Computed values

Formula; Symmetry; Case; Theory; Electron affinity [eV]
AgSrP(10-12); P63/mmc, #194; top layer AgP, then 2 Sr, from the bulk band edges; r²SCAN; 2.4